Compound & Case & Method & Remark & Calculated doping-induced band gap change between the host-like band edges [eV] \\
\hline
InSb (F-43m) with Zn on 6.25% of the In sites (9.0×10²⁰ cm⁻³) & periodic array of neutral dopants, at the undoped r2SCAN+rVV10 lattice, no spin-orbit coupling & LAK on r²SCAN geometries & the same calculation in HSE06 missed its lab check & -0.012 \\
InGaZnO₄ (R3m) containing 1.4×10²¹ cm⁻³ of Sc_In defects (11.1% of In sites) & Ga/Zn layer-ordered crystal, periodic neutral dopants, pristine r2SCAN cell, no SOC & TASK on r²SCAN geometries & the same calculation in HSE06 missed its lab check & 0.128 \\